crystal & symmetry & case & functional & result \\
\hline
HfRh4Zn2Ga & No. 123 & - & HSE06 & electronic DOS in a window of about ±0.2 eV centered on the Fermi energy 0.143 states/eV per atom; shear modulus (VRH average) 92.97 GPa; aggregate Young's modulus Y (VRH) 241.6 GPa; single-crystal elastic constant C11 325.2 GPa; single-crystal elastic constant C12 117.8 GPa; single-crystal elastic constant C13 152.3 GPa \\
SrTiPt2Ga & No. 119 & (001)-plane biaxial strain: -1.5% & LDA & electronic DOS in a window of about ±0.2 eV centered on the Fermi energy 0.964 states/eV per atom; total energy per atom referenced to zero strain 3.078 meV atom⁻¹; mean in-plane stress σ∥ (positive = tensile) -1.927 GPa \\